{"formula": "corundum (Al₂O₃)", "case": "Hf_Al–Y_Al pair, charge 0, spin 1/2, about C3 symmetry, nucleus: O with 4 Al at 1.86 to 1.99 Å, 3.42 Å from the atom with the most spin, mean of 3 alike", "xc": "r²SCAN on HSE06 geometries", "remark": "in a test radical the isotropic part was over 25% off the all-electron value", "isotropic ¹⁷O hyperfine coupling a [MHz]": -2.97, "axial ¹⁷O hyperfine coupling b (A∥ = a + 2b) [MHz]": -0.58}
{"formula": "monoclinic ZrO₂", "sg": "P2₁/c", "case": "Ge_Zr–La_Zr pair, charge 0, spin 1/2, about C1 symmetry, nucleus: O with 3 Zr at 2.13 to 2.18 Å and 1 O at 2.15 Å, with the most spin", "xc": "PBEsol on HSE06 geometries", "remark": "a lower, rearranged state exists", "isotropic ¹⁷O hyperfine coupling a [MHz]": -43.4, "axial ¹⁷O hyperfine coupling b (A∥ = a + 2b) [MHz]": -75.4, "quadrupole coupling eQVzz/h of ¹⁷O [MHz]": -6.45, "net spin on the atom (in its Voronoi cell) [electrons]": 0.477}
{"formula": "monoclinic HfO2", "sg": "P21/c", "case": "Si on Hf's site next to Sn on Hf's site, charge -1, spin 1/2, about C1 symmetry, nucleus: O with 3 Hf at 2.16 to 2.21 Å, 1 Sn at 2.28 Å and 1 O at 2.48 Å, 2.28 Å from the atom with the most spin", "xc": "HSE06", "remark": "this charge is never the stable one", "isotropic ¹⁷O hyperfine coupling a [MHz]": -121, "axial ¹⁷O hyperfine coupling b (A∥ = a + 2b) [MHz]": -17.3, "quadrupole coupling eQVzz/h of ¹⁷O [MHz]": -1.30, "field-gradient asymmetry η": 0.45, "net spin on the atom (in its Voronoi cell) [electrons]": 0.123, "net s spin on the atom (in its PAW sphere) [electrons]": 0.014}
{"formula": "MgO", "case": "Na_Mg–V_Mg pair, charge +1, spin 2, about C2v symmetry, nucleus: O with 6 Mg at 2.07 to 2.14 Å, 5.01 Å from the atom with the most spin, mean of 4 alike", "xc": "DD-PBE0 on HSE06 geometries", "isotropic ¹⁷O hyperfine coupling a [MHz]": -0.65, "axial ¹⁷O hyperfine coupling b (A∥ = a + 2b) [MHz]": -1.20, "quadrupole coupling eQVzz/h of ¹⁷O [MHz]": -0.69, "net spin on the atom (in its Voronoi cell) [electrons]": 0.025}